First-principles data

Sc3Rh (Pnma)
functional: HSE12s
DOS within ~0.4 eV of EF: 0.716 states/eV per atom

ZrIn2Ga (P4/mmm)
functional: OFR2
DOS within ~0.4 eV of EF: 0.424 states/eV per atom

Pt6Cu5 (P1), Co substituting for Cu (site 4 of 5), 1 in 15
functional: r²SCAN
DOS within ~0.4 eV of EF: 0.688 states/eV per atom
spin polarization ratio near the Fermi energy: -5.69 %
M_tot per cell: 3.086 μB
largest atomic spin magnetic moment: 2.265 μB

ScHf4In5 (P4/mmm), neutral N interstitial, 40-atom cell
functional: SG4
DOS within ~0.4 eV of EF: 0.715 states/eV per atom

MgCu9Sn2 (R-3m), Zn substituting for Cu (site 1 of 3), 3.7% Zn
functional: optB88-vdW
DOS within ~0.4 eV of EF: 0.322 states/eV per atom

Ba3Au4Al4 (I-42m)
functional: HSE
DOS within ~0.4 eV of EF: 0.594 states/eV per atom

Sr2Zn4AlSn3 (C222), Ga dopant on a Zn site (site 2 of 3), sublattice concentration 1/12
functional: r2SCAN+rVV10
DOS within ~0.4 eV of EF: 0.218 states/eV per atom

TiMo2VS8 (P3m1)
functional: v2-sregTM
DOS within ~0.4 eV of EF: 0.214 states/eV per atom
spin polarization ratio near the Fermi energy: -21.64 %
largest atomic spin magnetic moment: 0.870 μB

Mg2La4Ir5RhGa8 (I-42m)
functional: r²SCAN
DOS within ~0.4 eV of EF: 0.656 states/eV per atom
mixing energy relative to MgLa2Ir3Ga4 and MgLa2Rh3Ga4 in the P-4m2 structure: 0.934 meV/atom

MnAg4Pt4 (Cm)
functional: BEEF-vdW
DOS within ~0.4 eV of EF: 0.502 states/eV per atom
spin polarization ratio near the Fermi energy: 2.98 %
largest atomic spin magnetic moment: 3.897 μB

TaSi2 (P3212), Co substituting for Si, 1 in 18
functional: GGA-PBEsol
DOS within ~0.4 eV of EF: 0.387 states/eV per atom
spin polarization ratio near the Fermi energy: -5.76 %
M_tot per cell: 0.461 μB
largest atomic spin magnetic moment: 0.388 μB

WCoRh (Imm2)
functional: GGA-PBEsol
DOS within ~0.4 eV of EF: 1.137 states/eV per atom
spin polarization ratio near the Fermi energy: -19.61 %
largest atomic spin magnetic moment: 0.604 μB